First-principles data

Task: estimate the DFT (PBEsol) result for V₃Ta₂TiC₃ [P3m1].
Answer: softest optical mode frequency at q = 0 (negative if unstable) -58.28 cm-1

Task: estimate the r2SCAN meta-GGA result for Zn₂PdNiAs₂ [P-4m2] (uniaxial ε_[100] = +1.5%, ε⊥ = 0).
Answer: softest optical mode frequency at q = 0 (negative if unstable) 61.83 cm-1

Q: What does optPBE-vdW give for Sn₂HfS₆ [R-3]?
A: The softest optical mode frequency at q = 0 (negative if unstable) is 17.01 cm-1.

Q: What does MACE-MPA-0 (machine-learned potential) give for MnNb₃Ta₂ [R-3m]?
A: The softest optical mode frequency at q = 0 (negative if unstable) is 99.48 cm-1.